First-principles data

K₃Te₃Ti [#64]; HSE; computed E_g^dir 2.23 eV
Ru2WO6 [P21/c]; r²SCAN; highest magnetic moment on any atom 0.40 Bohr magnetons; magnetization 0.00 T; E(lowest non-FM order) − E(FM) -16 meV per magnetic atom
As₂CuTmZn [#156]; r²SCAN; ρ 7.84 g/cm³; E_hull (compound itself excluded from the hull) 13 meV atom⁻¹
rhombohedral LaAlO3 [R-3c], (10-14) surface; r²SCAN; γ_surf 1.50 J/m²
CoCrSi₂Y [#129]; r²SCAN; ρ 5.45 g/cm³; E_hull (compound itself excluded from the hull) 11 meV atom⁻¹; atomisation energy per atom 4.99 eV atom⁻¹; DOS at E_F 0.33 per eV per atom
rhombohedral perovskite CuLaO₃; a study of an altermagnet's splitting in HSE06 (with r2SCAN+U's k-mesh correction) (remark: from a coarse k-mesh); HSE06 mean altermagnetic band splitting 0.031 eV
C₂GaMo₃ [#194]; r²SCAN; ρ 8.72 g/cm³; DOS at E_F 0.52 per eV per atom
Ba₃Fe₄O₉ [#204]; r2SCAN+U; bulk elastic modulus 91 GPa